Calculated properties

[r2SCAN+rVV10] unsupported 6-cation-layer (010) slab cleaved from ferroelectric o-HfO₂ (Pca21), polar axis c, with 2 × (O replaced by NH) on each face per 26 Å² cell (remark: not checked against measurements): polar displacement ratio u_mid/u_bulk (mid-film component along u_bulk) = 113 %, modulus of the in-plane polar displacement uIP (cations relative to anions, slab centre) = 0.326 Å
[r2SCAN+rVV10] unsupported w-GaN(0001) film (P6_3mc, 6 cation layers), 2×2 cell, with 4 × (F⁻ added on the positive face and H⁺ added on the negative face) per 35 Å² cell (remark: not checked against measurements; the relaxation didn't fully converge): polar displacement ratio u_mid/u_bulk (mid-film component along u_bulk) = 111 %, modulus of the in-plane polar displacement uIP (cations relative to anions, slab centre) = 0.000 Å, mid-film polar displacement δz (cations relative to anions, z toward the positive face) = 0.709 Å